Relaxed structures from a DFT study of an O vacancy holding one H in amorphous In-Al-Zn oxide (In:Al:Zn = 3:1:2)

They can include metastable forms and reference structures, such as a clean host or a free molecule. Learned potentials proposed many of the starting structures, and made any amorphous part.

A periodic cell (Al11HIn33O87Zn22, charge -1), relaxed in HSE06:
154
Lattice="12.4054 0 0 0 12.4054 0 0 0 12.4054" pbc="T T T"
O 5.978 5.069 0.016
O 2.651 7.245 0.033
O 8.339 9.565 0.03
O 6.798 0.115 0.062
Zn 0.91 6.194 0.149
O 5.309 9.775 0.062
O 1.75 4.499 0.272
In 4.005 5.768 0.414
In 7.675 1.975 0.547
O 11.772 9.313 0.51
O 8.339 4.18 0.65
O 3.719 0.341 0.75
In 10.478 4.833 0.765
Zn 0.762 2.891 0.935
In 6.697 8.401 0.902
In 9.935 10.286 1.112
Zn 10.492 1.149 1.196
In 5.408 11.532 1.223
In 3.157 8.903 1.417
O 11.306 2.937 1.513
In 3.921 2.43 1.575
O 12.068 6.311 1.569
O 7.721 6.62 1.712
O 4.782 7.519 1.669
O 6.155 2.653 1.875
O 0.921 11.467 1.86
O 4.047 4.458 2.035
O 1.903 1.997 2.216
O 8.879 1.819 2.308
In 6.961 4.644 2.288
O 10.003 8.439 2.259
O 10.265 11.896 2.415
O 3.992 10.519 2.497
In 12.107 8.32 2.597
In 2.664 12.245 2.64
O 9.984 5.428 2.82
Al 9.101 7.021 2.766
O 1.742 8.423 2.785
O 6.776 11.824 2.796
O 6.611 8.974 2.975
O 4.23 1.226 3.337
Zn 6.142 1.277 3.336
Zn 12.065 5.487 3.334
Al 5.469 7.65 3.309
Zn 12.026 11.575 3.304
In 9.894 3.272 3.542
O 5.733 5.93 3.574
Al 4.241 4.988 3.682
In 8.822 0.292 3.826
Zn 0.936 2.34 3.845
Al 6.878 10.455 3.914
O 11.962 3.739 4.12
O 8.047 4.242 4.167
O 2.691 5.6 4.198
O 11.62 9.851 4.164
O 0.323 0.581 4.431
O 12.395 7.03 4.434
O 8.722 7.567 4.426
O 8.544 10.71 4.438
Zn 2.04 7.433 4.465
O 4.485 8.105 4.66
O 2.716 11.673 4.655
O 7.216 1.261 4.868
O 10.054 1.61 4.89
O 4.762 3.791 4.865
Zn 4.002 1.995 5.089
In 9.77 9.248 5.168
In 3.862 10.078 5.177
O 5.882 10.616 5.33
O 2.112 2.481 5.468
Zn 6.622 3.875 5.51
In 8.805 5.885 5.704
Zn 0.29 9.743 5.849
Zn 11.414 0.674 5.903
O 2.051 8.854 5.885
Zn 11.962 3.708 6.05
In 2.566 4.588 6.01
In 1.738 0.227 6.122
H 10.17 3.91 6.197
Zn 5.291 7.055 6.212
In 11.429 6.611 6.342
O 6.793 5.748 6.353
O 11.185 8.711 6.683
O 12.391 11.521 6.736
O 4.871 1.594 6.811
O 0.639 5.149 6.77
O 3.76 6.084 6.812
In 6.941 1.053 6.868
O 8.492 9.706 7.133
Zn 6.48 10.195 7.137
O 11.97 2.163 7.184
O 7.578 3.13 7.192
O 3.447 10.815 7.249
O 9.019 0.566 7.272
In 9.693 2.543 7.303
O 5.27 8.636 7.483
O 3.011 3.605 7.838
In 2.839 8.879 7.86
O 1.843 0.677 8.132
Zn 1.344 2.557 8.097
Al 4.38 2.575 8.174
O 8.8 6.294 8.171
Zn 8.657 8.182 8.318
In 9.318 11.236 8.318
O 6.353 11.958 8.259
In 7.1 5.085 8.401
Zn 4.212 12.111 8.421
O 11.526 6.673 8.563
In 3.862 5.565 8.792
Zn 0.77 5.718 8.816
Zn 11.617 8.709 8.766
O 5.419 3.843 8.857
O 2.303 7.006 8.946
In 0.369 11.707 8.922
O 1.145 9.476 9.039
O 10.041 3.45 9.137
O 5.694 6.5 9.158
Al 5.643 8.221 9.176
O 11.035 10.552 9.157
O 4.156 1.447 9.465
O 7.146 9.07 9.536
O 1.115 3.943 9.636
O 11.308 0.83 9.78
In 10.061 5.723 9.865
O 4.148 8.835 9.941
O 9.695 8.263 10.113
O 8.645 11.957 10.147
In 11.819 2.758 10.325
In 6.594 0.064 10.397
O 7.961 4.88 10.411
Zn 8.7 3.051 10.485
O 4.565 11.609 10.501
In 1.902 8.213 10.658
O 6.932 2.198 10.824
O 3.57 4.919 10.753
O 1.399 11.903 10.751
Al 10.084 0.242 10.903
Al 8.178 8.639 10.925
In 5.43 3.64 10.956
O 0.165 7.195 11.058
In 3.008 0.767 11.156
Al 2.233 3.719 11.172
Al 4.164 10.066 11.182
O 11.195 4.465 11.257
O 1.227 2.193 11.474
O 7.129 7.363 11.559
O 9.525 1.708 11.775
Zn 10.927 7.867 11.792
O 3.756 2.711 11.867
O 9.578 6.392 11.998
O 2.564 9.85 11.98
Al 7.762 5.736 12.057
In 0.515 11.002 12.333
O 10.878 11.843 12.252

A periodic cell (Al11In33O88Zn22), relaxed in r2SCAN:
154
Lattice="12.4054 0 0 0 12.4054 0 0 0 12.4054" pbc="T T T"
O 6.009 5.096 0.011
Zn 10.997 7.67 0.042
In 0.539 11.019 0.024
O 6.925 0.077 0.056
O 2.541 7.228 0.091
O 5.416 9.796 0.059
O 1.805 4.506 0.241
In 3.979 5.788 0.377
In 7.775 1.958 0.535
O 8.316 4.143 0.589
O 3.777 0.32 0.739
In 10.431 4.606 0.706
O 11.806 9.373 0.734
Zn 0.867 2.85 0.912
In 6.78 8.404 0.883
In 9.926 10.326 1.162
In 5.479 11.541 1.22
Zn 10.596 1.12 1.259
O 11.426 2.86 1.373
O 12.08 6.462 1.489
In 3.141 8.892 1.488
In 3.983 2.395 1.562
O 4.795 7.539 1.639
O 7.736 6.585 1.706
O 6.187 2.585 1.836
O 4.146 4.45 1.99
O 0.933 11.499 1.96
O 1.97 1.959 2.22
In 6.836 4.636 2.213
O 8.996 1.878 2.337
O 9.983 8.407 2.344
O 4.071 10.503 2.544
O 10.321 11.902 2.507
In 2.741 12.219 2.635
O 10.035 5.337 2.742
In 12.148 8.369 2.742
Al 9.138 6.913 2.76
O 6.821 11.849 2.796
O 1.781 8.485 2.939
O 6.669 8.959 3.005
Zn 12.165 5.457 3.185
Al 5.45 7.689 3.299
O 4.278 1.207 3.365
Zn 6.183 1.271 3.352
Zn 12.069 11.545 3.426
Al 4.203 5.036 3.628
O 5.699 5.973 3.584
In 9.88 3.397 3.689
Zn 0.976 2.197 3.84
In 8.898 0.364 3.873
O 12.109 3.693 3.923
Al 6.878 10.483 3.917
O 7.866 4.212 4.123
O 2.651 5.638 4.144
O 11.627 9.83 4.284
O 8.555 10.732 4.411
O 12.325 6.92 4.457
O 8.869 7.323 4.489
O 0.203 0.564 4.6
Zn 2.052 7.434 4.577
O 4.439 8.142 4.651
O 2.683 11.689 4.661
O 4.602 3.813 4.834
O 7.269 1.29 4.875
O 10.03 1.8 5.043
Zn 3.953 1.934 5.109
In 9.711 9.199 5.061
In 3.86 10.111 5.19
O 5.896 10.629 5.351
O 2.083 2.44 5.529
Zn 6.441 3.71 5.523
In 8.451 5.685 5.658
Zn 12.231 3.644 5.828
O 10.309 4.651 5.892
In 2.696 4.588 5.974
O 1.925 8.829 5.974
Zn 11.284 0.651 6.102
Zn 0.129 9.622 6.066
In 1.663 0.088 6.201
Zn 5.213 7.114 6.221
O 6.487 5.626 6.375
In 11.544 6.439 6.395
O 10.897 8.432 6.644
O 5.092 1.811 6.722
O 0.768 5.095 6.762
O 3.613 6.272 6.845
In 7.114 1.069 6.9
O 12.242 11.424 6.861
O 7.713 3.215 7.138
O 8.517 9.758 7.096
O 11.915 2.304 7.151
In 9.798 2.8 7.186
Zn 6.551 10.2 7.161
O 3.358 10.862 7.248
O 9.221 0.599 7.266
O 5.23 8.703 7.488
O 8.846 6.263 7.723
O 3.105 3.642 7.82
In 2.84 8.826 7.883
Zn 1.397 2.577 8.042
Zn 9.18 8.149 7.959
O 1.718 0.683 8.167
Al 4.481 2.61 8.152
O 6.38 11.992 8.231
In 9.436 11.224 8.32
In 7.133 5.186 8.405
Zn 4.262 12.055 8.431
O 11.598 6.566 8.573
Zn 0.871 5.631 8.763
In 3.905 5.602 8.793
O 5.499 3.876 8.878
In 0.36 11.613 9.017
O 10.115 3.537 9.14
O 2.286 6.97 9.069
O 1.177 9.464 9.097
O 5.73 6.58 9.156
Al 5.666 8.314 9.189
O 11.032 10.397 9.325
O 4.145 1.417 9.359
Zn 11.664 8.518 9.39
O 1.198 3.899 9.611
O 7.048 9.293 9.627
O 11.358 0.8 9.784
In 10.136 5.767 9.919
O 9.585 7.993 9.881
O 4.132 8.836 9.976
O 8.718 11.977 10.13
In 11.865 2.756 10.315
Zn 8.686 3.032 10.35
O 8.078 4.966 10.352
In 6.669 12.389 10.388
O 4.597 11.61 10.494
In 1.951 8.254 10.731
O 6.977 2.184 10.786
O 3.628 4.921 10.754
Al 8.195 8.627 10.793
O 1.423 11.857 10.815
Al 10.122 0.279 10.924
In 5.481 3.631 10.971
In 3.041 0.747 11.117
Al 2.296 3.693 11.143
O 0.007 7.483 11.073
Al 4.226 10.07 11.219
O 11.424 4.568 11.268
O 1.294 2.168 11.455
O 7.177 7.363 11.521
O 9.593 1.799 11.712
O 3.804 2.683 11.838
Al 7.798 5.755 12.054
O 9.621 6.346 12.092
O 2.641 9.876 12.069
O 10.884 11.896 12.318
Zn 0.81 6.1 12.373
O 8.487 9.479 12.367

A periodic cell (Al11HIn33O87Zn22, charge +1), relaxed in r2SCAN:
154
Lattice="12.4054 0 0 0 12.4054 0 0 0 12.4054" pbc="T T T"
O 2.622 7.24 0.071
Zn 0.975 6.018 0.156
O 5.192 9.705 0.176
In 7.62 1.639 0.404
O 8.408 4.151 0.407
In 4.044 5.788 0.449
O 2.213 4.519 0.483
In 10.448 4.692 0.702
O 11.802 9.312 0.666
O 3.745 0.379 0.784
In 6.681 8.347 0.931
Zn 0.772 3.034 1.016
In 9.945 10.236 1.01
Zn 10.575 1.067 1.082
In 5.401 11.555 1.245
In 3.182 8.965 1.438
O 12.105 6.52 1.512
In 3.941 2.515 1.633
O 11.275 2.798 1.65
O 7.697 6.551 1.638
O 6.133 2.392 1.731
O 4.759 7.509 1.798
O 0.894 11.63 1.813
In 6.812 4.467 1.955
O 8.835 1.689 2.13
O 4.565 4.568 2.19
O 1.922 2.136 2.327
O 10.363 11.81 2.292
O 9.88 8.426 2.479
O 4.018 10.648 2.605
In 2.638 12.373 2.611
O 10.005 5.375 2.655
In 12.17 8.407 2.669
Al 9.013 6.862 2.81
O 1.782 8.575 2.846
O 6.812 11.933 2.863
O 6.562 9.031 3.052
In 9.816 3.281 3.309
Zn 11.984 5.528 3.273
Zn 12.096 11.64 3.317
O 4.255 1.237 3.44
In 8.856 0.117 3.494
Zn 6.178 1.361 3.466
Al 5.247 7.908 3.479
O 7.853 4.152 3.736
Al 4.269 5.187 3.816
Zn 0.764 2.462 3.871
Al 6.87 10.511 3.952
O 11.813 3.819 4.139
O 2.61 5.686 4.123
O 5.532 6.357 4.195
O 11.668 9.93 4.152
O 12.164 7.055 4.37
O 8.562 10.676 4.404
O 12.254 0.777 4.489
Zn 2.228 7.604 4.47
O 8.774 7.182 4.551
O 4.052 8.511 4.61
O 2.278 11.708 4.596
In 9.783 9.039 4.731
O 9.603 1.69 4.758
O 4.582 3.875 4.94
O 7.107 1.792 5.113
H 8.65 1.867 5.081
In 3.867 10.511 5.06
Zn 3.93 2.025 5.168
Zn 6.545 3.76 5.169
O 5.893 10.828 5.34
O 2.014 2.49 5.445
In 9.013 5.476 5.805
Zn 0.072 9.875 5.946
In 1.369 0.448 6.018
Zn 10.976 0.783 6
Zn 11.411 4.13 6.045
In 2.514 4.64 5.955
Zn 5.476 6.787 6.22
O 1.43 8.442 6.17
O 6.894 5.29 6.329
In 12.178 7.044 6.46
O 10.785 8.643 6.561
O 4.861 1.566 6.843
O 0.61 5.12 6.795
O 3.702 6.269 6.772
O 12.146 11.562 6.799
In 7.03 1.181 7.115
O 11.713 2.476 7.066
Zn 6.462 10.198 7.113
O 9.328 0.477 7.168
O 8.365 9.761 7.175
O 3.382 10.741 7.17
O 5.335 8.577 7.428
In 2.914 8.689 7.703
O 2.966 3.668 7.774
Zn 9.16 8.147 7.785
O 8.011 2.895 7.923
O 8.886 6.25 7.865
O 1.636 0.796 8.019
Zn 1.205 2.701 8.02
In 9.974 2.276 8.231
Al 4.275 2.563 8.159
In 9.614 11.066 8.167
O 6.308 11.937 8.2
Zn 4.199 12.121 8.307
In 7.17 4.956 8.377
O 11.645 6.777 8.553
In 3.923 5.556 8.745
O 5.397 3.792 8.796
Zn 0.776 5.628 8.894
In 0.604 11.518 8.853
O 5.803 6.509 9.036
O 2.291 6.893 8.963
O 1.323 9.449 9.037
Al 5.67 8.247 9.167
O 11.212 10.507 9.347
O 3.949 1.403 9.39
Zn 11.742 8.615 9.441
O 11.176 1.095 9.644
O 10.363 3.826 9.693
O 1.215 3.92 9.723
In 9.976 6.005 9.71
O 9.508 8.207 9.805
O 6.853 9.45 9.829
O 4.14 8.718 9.979
O 8.784 11.873 9.963
O 8.001 5.042 10.314
In 6.719 11.683 10.297
O 4.546 11.525 10.466
In 12.017 2.811 10.628
In 2.029 8.145 10.648
O 3.682 4.929 10.738
O 1.366 11.998 10.737
Al 10.128 0.222 10.801
Zn 8.701 3.239 10.759
Al 8.14 8.686 10.811
O 7.011 2.237 10.897
In 5.497 3.609 10.915
O 0.099 7.415 10.994
In 3.077 0.738 11.174
Al 4.153 10.002 11.18
Al 2.417 3.709 11.272
O 7.153 7.391 11.504
O 1.381 2.208 11.65
O 9.588 1.65 11.753
O 3.888 2.686 11.892
O 9.724 6.327 11.882
O 12.111 4.399 12.004
Al 7.798 5.792 11.986
O 2.54 9.877 11.995
O 10.936 11.801 12.131
In 0.557 10.981 12.31
O 6.898 12.14 12.345
O 6.035 5.1 12.375
Zn 11.156 7.573 12.354
O 8.363 9.494 12.396

A periodic cell (Al11HIn33O87Zn22, charge +1), relaxed in HSE06:
154
Lattice="12.4054 0 0 0 12.4054 0 0 0 12.4054" pbc="T T T"
O 2.638 7.233 0.064
Zn 0.987 6.019 0.175
O 5.202 9.701 0.17
In 7.593 1.612 0.4
O 8.416 4.173 0.397
O 2.219 4.522 0.48
In 4.043 5.781 0.453
In 10.447 4.705 0.702
O 11.808 9.324 0.668
O 3.746 0.384 0.778
In 6.678 8.341 0.932
Zn 0.763 3.021 1.008
In 9.958 10.235 0.988
Zn 10.543 1.075 1.082
In 5.388 11.547 1.234
In 3.185 8.961 1.436
O 12.094 6.519 1.507
In 3.937 2.519 1.634
O 7.694 6.552 1.636
O 6.125 2.398 1.714
O 11.248 2.803 1.651
O 4.755 7.512 1.793
O 0.912 11.645 1.817
In 6.812 4.459 1.929
O 8.805 1.67 2.128
O 4.568 4.572 2.191
O 1.921 2.143 2.323
O 10.351 11.8 2.277
O 9.891 8.41 2.471
O 4.009 10.648 2.578
In 2.656 12.377 2.612
O 9.998 5.365 2.65
In 12.172 8.395 2.658
Al 9.011 6.852 2.803
O 1.777 8.555 2.817
O 6.801 11.927 2.858
O 6.552 9.028 3.039
In 9.798 3.265 3.301
Zn 11.951 5.525 3.288
Zn 12.09 11.64 3.303
O 4.257 1.26 3.429
In 8.846 0.092 3.474
Zn 6.183 1.366 3.456
Al 5.234 7.913 3.473
O 7.843 4.129 3.696
Al 4.277 5.189 3.819
Zn 0.767 2.454 3.882
Al 6.862 10.502 3.939
O 11.792 3.8 4.134
O 2.623 5.677 4.14
O 11.669 9.92 4.129
O 5.523 6.373 4.202
O 12.194 7.054 4.364
O 8.557 10.655 4.381
O 12.264 0.762 4.5
O 8.781 7.178 4.539
Zn 2.217 7.601 4.458
O 4.034 8.525 4.588
O 2.347 11.751 4.611
O 9.585 1.655 4.734
In 9.788 9.029 4.688
O 4.597 3.876 4.934
O 7.103 1.788 5.124
H 8.64 1.834 5.065
In 3.876 10.503 5.085
Zn 3.935 2.034 5.171
Zn 6.562 3.768 5.157
O 5.897 10.805 5.332
O 2.014 2.489 5.458
In 9.022 5.501 5.825
Zn 0.045 9.862 5.94
In 1.372 0.437 6.018
Zn 10.977 0.798 6.008
Zn 11.425 4.125 6.042
In 2.53 4.639 5.964
Zn 5.478 6.778 6.226
O 1.426 8.437 6.185
O 6.915 5.283 6.335
In 12.181 7.042 6.45
O 10.776 8.62 6.515
O 0.622 5.134 6.784
O 3.72 6.234 6.784
O 12.18 11.555 6.794
O 4.866 1.575 6.86
In 7.025 1.204 7.125
O 11.694 2.482 7.082
Zn 6.478 10.195 7.111
O 9.342 0.495 7.193
O 8.38 9.785 7.21
O 3.399 10.725 7.18
O 5.342 8.576 7.432
In 2.895 8.704 7.722
O 2.969 3.666 7.78
Zn 9.186 8.165 7.789
O 8.009 2.894 7.942
O 8.873 6.266 7.871
O 1.621 0.785 8.014
Zn 1.216 2.692 8.018
In 9.968 2.29 8.25
Al 4.274 2.565 8.174
In 9.601 11.096 8.192
O 6.326 11.95 8.205
Zn 4.22 12.118 8.32
In 7.166 4.957 8.382
O 11.636 6.781 8.545
O 5.396 3.793 8.813
In 3.927 5.557 8.754
Zn 0.786 5.644 8.877
In 0.614 11.511 8.855
O 5.797 6.509 9.035
O 2.307 6.908 8.963
O 1.333 9.455 9.056
Al 5.666 8.245 9.165
O 11.219 10.513 9.311
O 3.934 1.402 9.397
Zn 11.754 8.617 9.447
O 11.153 1.133 9.676
O 10.351 3.839 9.71
O 1.205 3.93 9.718
In 9.961 6.013 9.702
O 9.512 8.211 9.814
O 6.853 9.44 9.838
O 4.141 8.721 9.98
O 8.781 11.872 9.985
O 7.999 5.064 10.306
In 6.719 11.647 10.296
O 4.549 11.518 10.461
In 12.018 2.841 10.622
O 3.676 4.923 10.735
In 2.042 8.143 10.656
O 1.374 11.987 10.744
Al 10.118 0.236 10.817
Zn 8.69 3.262 10.793
Al 8.144 8.679 10.819
O 7.001 2.27 10.925
In 5.482 3.613 10.925
O 0.118 7.43 10.992
In 3.071 0.743 11.178
Al 4.155 9.999 11.183
Al 2.413 3.71 11.274
O 7.154 7.394 11.515
O 1.376 2.214 11.634
O 9.55 1.635 11.776
O 3.881 2.689 11.899
O 9.734 6.328 11.871
O 12.111 4.385 12.026
Al 7.803 5.798 11.982
O 2.547 9.867 12.001
O 10.943 11.798 12.122
Zn 11.173 7.57 12.348
In 0.565 10.995 12.324
O 6.868 12.134 12.33
O 6.028 5.105 12.371
O 8.372 9.488 12.401

A periodic cell (Al11HIn33O87Zn22, charge +1), relaxed in r2SCAN:
154
Lattice="12.4054 0 0 0 12.4054 0 0 0 12.4054" pbc="T T T"
O 2.605 7.223 0.048
O 8.382 9.502 0.001
Zn 0.937 6.019 0.124
O 5.187 9.683 0.118
In 7.619 1.59 0.387
O 8.437 4.194 0.376
In 4.036 5.784 0.428
O 2.17 4.509 0.462
In 10.471 4.757 0.749
O 11.752 9.335 0.715
O 3.71 0.363 0.753
In 6.686 8.356 0.916
Zn 0.755 3.022 1.017
In 9.899 10.296 1.11
Zn 10.509 1.121 1.159
In 5.37 11.533 1.186
In 3.164 8.953 1.416
O 12.069 6.509 1.497
O 6.088 2.406 1.626
In 3.896 2.515 1.594
O 11.277 2.866 1.629
O 7.699 6.567 1.64
O 4.755 7.51 1.776
O 0.875 11.599 1.825
In 6.826 4.452 1.913
O 8.778 1.775 2.137
O 4.55 4.567 2.158
O 1.909 2.131 2.309
O 10.257 11.912 2.365
O 9.854 8.455 2.521
O 4.005 10.624 2.561
In 2.618 12.348 2.61
O 9.994 5.399 2.718
In 12.139 8.423 2.686
Al 8.992 6.888 2.841
O 1.763 8.55 2.817
O 6.801 11.929 2.755
O 6.566 9.039 3.036
Zn 6.113 1.325 3.311
Zn 12.013 5.538 3.269
Zn 12.016 11.67 3.287
O 4.206 1.249 3.393
In 9.818 3.296 3.388
Al 5.254 7.909 3.452
In 8.787 0.343 3.699
O 7.821 4.187 3.72
Al 4.273 5.187 3.784
Zn 0.812 2.478 3.887
Al 6.886 10.554 3.878
O 11.891 3.855 4.149
O 2.625 5.689 4.13
O 5.539 6.355 4.172
O 11.64 9.954 4.16
O 12.203 7.063 4.367
Zn 2.214 7.605 4.449
O 8.551 10.758 4.38
O 0.024 0.747 4.453
O 8.748 7.229 4.583
O 4.065 8.495 4.598
O 2.374 11.7 4.62
O 9.824 1.762 4.772
In 9.735 9.114 4.779
O 7.086 1.661 4.921
O 4.586 3.876 4.911
Zn 3.952 2.015 5.139
Zn 6.533 3.71 5.091
In 3.919 10.481 5.075
O 5.94 10.883 5.304
O 2.052 2.495 5.483
In 9.015 5.511 5.781
Zn 11.05 0.811 5.894
Zn 0.069 9.887 5.939
In 1.429 0.419 6.023
Zn 11.46 4.083 6.046
In 2.546 4.638 5.958
Zn 5.478 6.79 6.167
O 1.429 8.448 6.158
O 6.898 5.227 6.326
In 12.19 7.039 6.452
O 10.813 8.64 6.566
H 8.341 3.126 6.748
In 7.033 0.925 6.837
O 4.943 1.59 6.79
O 0.638 5.124 6.795
O 3.713 6.295 6.792
O 12.138 11.584 6.797
Zn 6.515 10.139 7.046
O 9.302 0.437 7.146
O 11.788 2.448 7.091
O 8.43 9.756 7.095
O 3.446 10.669 7.183
O 5.467 8.518 7.374
O 8.059 2.843 7.638
In 2.886 8.654 7.707
O 3.049 3.662 7.778
Zn 9.198 8.152 7.784
O 8.888 6.261 7.856
O 1.713 0.737 8.028
Zn 1.297 2.652 8.024
Al 4.383 2.561 8.135
O 6.314 11.872 8.14
In 10.059 2.132 8.231
In 9.645 11.05 8.156
Zn 4.187 12.076 8.333
In 7.131 5.109 8.396
O 11.643 6.744 8.558
O 5.481 3.799 8.803
In 3.909 5.546 8.757
Zn 0.774 5.583 8.863
In 0.597 11.511 8.858
O 2.267 6.872 8.975
O 1.305 9.439 9.018
O 5.753 6.531 9.117
Al 5.682 8.272 9.138
O 4.011 1.402 9.362
Zn 11.727 8.605 9.448
O 11.213 10.501 9.361
O 10.315 3.74 9.621
O 11.216 1.033 9.676
O 1.226 3.879 9.694
In 9.996 5.986 9.716
O 9.513 8.214 9.79
O 6.875 9.456 9.811
O 4.124 8.746 9.892
O 8.797 11.883 9.94
In 6.725 11.67 10.241
O 8.033 5.06 10.287
O 4.533 11.515 10.418
In 11.998 2.815 10.627
In 2.003 8.146 10.639
O 3.678 4.914 10.739
O 1.359 11.987 10.743
Al 10.135 0.188 10.834
Zn 8.743 3.268 10.836
Al 8.161 8.702 10.816
O 7.059 2.259 10.872
In 5.507 3.588 10.921
O 0.065 7.478 11.009
In 3.072 0.732 11.14
Al 4.135 9.993 11.137
Al 2.398 3.699 11.255
O 7.163 7.407 11.491
O 1.35 2.209 11.65
O 9.604 1.63 11.77
O 3.866 2.671 11.853
O 12.036 4.483 11.886
O 9.718 6.362 11.873
Al 7.815 5.815 11.972
O 2.531 9.861 11.965
O 10.915 11.774 12.171
O 6.043 5.109 12.349
In 0.527 10.977 12.318
O 6.856 12.135 12.273
Zn 11.114 7.633 12.361

A periodic cell (Al11HIn33O87Zn22, charge +1), relaxed in HSE06:
154
Lattice="12.4054 0 0 0 12.4054 0 0 0 12.4054" pbc="T T T"
O 2.621 7.214 0.045
O 8.39 9.498 0.004
O 5.199 9.669 0.091
Zn 0.959 6.007 0.167
In 7.586 1.568 0.377
O 8.439 4.205 0.371
In 4.042 5.777 0.433
O 2.202 4.508 0.466
O 3.71 0.37 0.745
O 11.764 9.341 0.711
In 10.462 4.746 0.753
In 6.684 8.346 0.911
Zn 0.731 3.013 1.003
In 9.916 10.287 1.084
Zn 10.469 1.123 1.16
In 5.352 11.52 1.157
In 3.167 8.949 1.407
O 12.062 6.508 1.499
O 6.075 2.413 1.606
In 3.883 2.526 1.591
O 7.7 6.565 1.635
O 11.235 2.855 1.654
O 4.751 7.511 1.765
O 0.9 11.608 1.835
In 6.824 4.44 1.892
O 8.733 1.744 2.128
O 4.559 4.575 2.163
O 1.899 2.141 2.297
O 10.249 11.889 2.346
O 9.867 8.434 2.509
O 3.993 10.621 2.512
In 2.645 12.349 2.617
O 9.989 5.386 2.712
In 12.142 8.414 2.678
O 6.772 11.922 2.739
Al 8.992 6.874 2.832
O 1.757 8.536 2.786
O 6.551 9.033 3.014
Zn 6.112 1.329 3.296
Zn 11.978 5.533 3.287
Zn 12.012 11.673 3.275
O 4.201 1.285 3.378
In 9.796 3.272 3.382
Al 5.237 7.913 3.44
In 8.771 0.308 3.667
O 7.813 4.166 3.684
Al 4.284 5.191 3.792
Zn 0.817 2.471 3.895
Al 6.861 10.546 3.853
O 11.871 3.837 4.15
O 2.64 5.683 4.148
O 11.634 9.946 4.14
O 5.532 6.375 4.181
O 8.53 10.733 4.348
O 12.248 7.06 4.359
Zn 2.193 7.6 4.433
O 0.035 0.73 4.466
O 8.754 7.224 4.569
O 4.039 8.507 4.567
O 9.816 1.711 4.719
In 9.731 9.106 4.733
O 2.467 11.759 4.651
O 7.069 1.653 4.93
O 4.596 3.881 4.914
Zn 3.954 2.023 5.144
Zn 6.545 3.708 5.083
In 3.921 10.457 5.13
O 5.933 10.857 5.287
O 2.05 2.498 5.502
In 9.017 5.535 5.802
Zn 11.044 0.837 5.896
Zn 0.021 9.875 5.94
In 1.422 0.413 6.026
Zn 11.476 4.085 6.045
In 2.568 4.644 5.97
Zn 5.487 6.804 6.169
O 1.409 8.448 6.176
O 6.924 5.205 6.334
In 12.184 7.031 6.439
O 10.8 8.608 6.511
O 4.951 1.603 6.808
H 8.33 3.178 6.799
O 0.652 5.139 6.789
O 3.732 6.278 6.812
O 12.159 11.576 6.802
In 7.04 0.965 6.854
Zn 6.569 10.149 7.021
O 11.769 2.454 7.1
O 8.48 9.801 7.11
O 9.317 0.476 7.17
O 3.47 10.618 7.219
O 5.597 8.496 7.345
O 8.067 2.844 7.669
O 3.052 3.668 7.789
Zn 9.217 8.178 7.783
In 2.801 8.671 7.757
O 8.861 6.29 7.862
O 1.689 0.73 8.025
Zn 1.312 2.652 8.018
O 6.341 11.886 8.135
Al 4.382 2.565 8.151
In 9.643 11.099 8.174
In 10.064 2.158 8.254
Zn 4.221 12.063 8.349
In 7.108 5.137 8.405
O 11.622 6.748 8.546
O 5.478 3.804 8.819
In 3.903 5.555 8.768
Zn 0.767 5.602 8.856
In 0.588 11.521 8.874
O 2.265 6.889 8.986
O 5.735 6.539 9.133
Al 5.692 8.279 9.106
O 1.275 9.447 9.064
O 11.208 10.52 9.344
O 3.993 1.396 9.361
Zn 11.715 8.61 9.469
O 11.203 1.064 9.702
O 10.32 3.756 9.65
O 1.214 3.895 9.693
In 9.973 5.999 9.701
O 9.522 8.221 9.799
O 4.123 8.762 9.841
O 6.88 9.448 9.819
O 8.793 11.892 9.954
In 6.731 11.637 10.236
O 8.03 5.073 10.277
O 4.542 11.507 10.411
In 12.012 2.832 10.623
O 3.675 4.912 10.735
In 1.996 8.14 10.664
Al 10.129 0.198 10.846
Al 8.166 8.698 10.822
O 1.37 11.978 10.755
O 7.049 2.285 10.891
Zn 8.733 3.28 10.854
In 5.5 3.597 10.928
O 0.073 7.457 11.007
In 3.072 0.738 11.142
Al 4.142 9.98 11.116
Al 2.404 3.7 11.26
O 7.18 7.405 11.499
O 1.362 2.21 11.63
O 9.571 1.614 11.787
O 3.87 2.674 11.854
O 9.738 6.339 11.858
O 12.069 4.416 11.969
Al 7.824 5.814 11.969
O 2.545 9.842 11.954
O 10.925 11.768 12.16
O 6.04 5.113 12.345
In 0.535 10.998 12.337
O 6.83 12.129 12.251
Zn 11.135 7.612 12.368
